DFT results

* intermetallic VCr5Sn2 (P-4m2, tetragonal), keeping the VMo5Sn2 lattice: r²SCAN (remark: doubtful) average nearest-neighbor distance 2.334 Å, mean first-shell distance at the Cr site 2.912 Å
* zirconium cobalt silicide (ZrCo6Si6) (P6/mmm, hexagonal), sheared by +1.12% between the [1-100] and [0001] axes: r²SCAN average nearest-neighbor distance 2.342 Å, smallest first-neighbour distance of zirconium 2.572 Å, distance from zirconium to the furthest atom in its first coordination sphere 3.087 Å
* AgNi8In3 (R3m), on the lattice of AgCu8In3: r²SCAN average nearest-neighbor distance 2.588 Å, mean first-shell distance at the Ni site 2.593 Å
* Pt4Ag2InGa (P4/mmm), +2% biaxial strain in the (001) plane, other dimensions held: r²SCAN average nearest-neighbor distance 2.774 Å, smallest first-neighbour distance of silver 2.913 Å, distance from silver to the furthest atom in its first coordination sphere 3.003 Å
* intermetallic Zr5W4 (I4/mmm, tetragonal), keeping the Nb5W4 lattice: r²SCAN average nearest-neighbor distance 2.710 Å, mean first-shell distance at the Zr site 2.990 Å
* intermetallic BaPb3 (R-3m, rhombohedral), biaxially strained by +1.6% in the (0001) plane, cell otherwise fixed: r²SCAN average nearest-neighbor distance 3.403 Å, smallest first-neighbour distance of lead 3.199 Å, distance from lead to the furthest atom in its first coordination sphere 4.342 Å
* VNiSi (Pnma), +2.4% uniaxial strain along [001], other dimensions held: r²SCAN average nearest-neighbor distance 2.352 Å, smallest first-neighbour distance of silicon 2.270 Å, distance from silicon to the furthest atom in its first coordination sphere 2.566 Å
* SiO2 (Cc), +3% shear strain between [010] and [001]: HSE average nearest-neighbor distance 1.606 Å, smallest first-neighbour distance of silicon 1.602 Å, distance from silicon to the furthest atom in its first coordination sphere 1.611 Å
* zirconium molybdenum germanide (ZrMoGe4) (F222, orthorhombic), keeping the TiMoGe4 lattice: r²SCAN average nearest-neighbor distance 2.581 Å, mean distance between the zirconium site and the 10 closest atoms 2.773 Å
* WNb2Pt (Amm2), on the lattice of WMo2Pt: r²SCAN average nearest-neighbor distance 2.667 Å, mean distance between the niobium site and the 12 closest atoms 2.812 Å
* In2GaBP4 (I-42m), on the lattice of In2GaBAs4: r²SCAN average nearest-neighbor distance 2.291 Å, mean first-shell distance at the P site 2.111 Å
* Si5CSn4 (R3m), +1% biaxial strain in the (11-20) plane, other dimensions held: r²SCAN average nearest-neighbor distance 2.420 Å, smallest first-neighbour distance of tin 2.222 Å, distance from tin to the furthest atom in its first coordination sphere 2.632 Å
* GaBSb2 (R3m), on the lattice of InBSb2: GGA-PBEsol average nearest-neighbor distance 2.452 Å, mean distance between the gallium site and the 4 closest atoms 2.668 Å
* MnMoO4 (P4/nbm), on the lattice of CaMoO4: r²SCAN average nearest-neighbor distance 1.910 Å, mean distance between the manganese site and the 8 closest atoms 2.442 Å
* Cd4HgTe2Se3 (Cm, monoclinic), biaxially strained by +3% in the (100) plane, cell otherwise fixed: r²SCAN average nearest-neighbor distance 2.745 Å, smallest first-neighbour distance of mercury 2.742 Å, distance from mercury to the furthest atom in its first coordination sphere 2.776 Å
* sodium gold gallium fluoride (Na2AuGaF6) (C2/m, monoclinic), biaxially strained by +1% in the (100) plane, cell otherwise fixed: HSE average nearest-neighbor distance 1.995 Å, smallest first-neighbour distance of sodium 2.285 Å, distance from sodium to the furthest atom in its first coordination sphere 2.472 Å
* cesium sodium ytterbium chloride (Cs2NaYbCl6) (Fm-3m, cubic), biaxially strained by +2.4% in the (001) plane, cell otherwise fixed: HSE average nearest-neighbor distance 2.863 Å, smallest first-neighbour distance of chlorine 2.585 Å, distance from chlorine to the furthest atom in its first coordination sphere 2.901 Å
* platinum germanide (Pt7Ge) (Fm-3m, cubic), +2% uniaxial deformation along [110], cell otherwise fixed: r²SCAN average nearest-neighbor distance 2.786 Å, smallest first-neighbour distance of germanium 2.786 Å, distance from germanium to the furthest atom in its first coordination sphere 2.842 Å
* In4AlGa5As8Bi2 (C2), +0.75% shear strain between [010] and [100]: r²SCAN average nearest-neighbor distance 2.544 Å, smallest first-neighbour distance of arsenic 2.489 Å, distance from arsenic to the furthest atom in its first coordination sphere 2.642 Å
* intermetallic Cr3Pt13 (Amm2, orthorhombic), keeping the Cr3Ir13 lattice: GGA-PBEsol average nearest-neighbor distance 2.604 Å, mean distance between the platinum site and the 12 closest atoms 2.685 Å
* silicon diselenide (SiSe2) (P-3m1, trigonal), keeping the SiS2 lattice: r2SCAN+D3(BJ) average nearest-neighbor distance 2.380 Å, mean distance between the selenium site and the 3 closest atoms 2.380 Å
* intermetallic MnFe6Al5 (Cmmm, orthorhombic), biaxially strained by -3% in the (001) plane, cell otherwise fixed: GGA-PBEsol average nearest-neighbor distance 2.380 Å, smallest first-neighbour distance of manganese 2.368 Å, distance from manganese to the furthest atom in its first coordination sphere 2.381 Å
* vanadium selenide (V2Se3) (P-31c, trigonal), keeping the Cr2Se3 lattice: r²SCAN average nearest-neighbor distance 2.508 Å, mean distance between the vanadium site and the 6 closest atoms 2.563 Å
* intermetallic NbNiPt (Pma2, orthorhombic), keeping the NbCuNi lattice: r²SCAN average nearest-neighbor distance 2.449 Å, mean distance between the platinum site and the 6 closest atoms 2.462 Å